DFT results

- M'-type TaYO₄, started as P2/c: PBEsol shortest distance from Ta to another atom 1.876 Å